{"compound": "tetragonal Al2CuRh2FeTi2", "space_group": "P-4m2", "system": "neutral Fe-on-Cu antisite (FeCu), 32-atom cell, chemical potentials of the pure elements", "method": "PBEsol", "formation enthalpy [eV]": -0.6}
{"compound": "Ba2AgSi", "space_group": "R3m", "method": "r2SCAN", "calculated bandgap [eV]": 0.0}
{"compound": "SrRu2GeAs", "space_group": "I4mm", "system": "(100) surface, 4.2 Å film", "method": "HSE06", "work function Φ [eV]": 4.0}
{"compound": "tetragonal ZrYGe", "space_group": "I4/mmm", "method": "PBEsol", "bulk elastic modulus [GPa]": 92}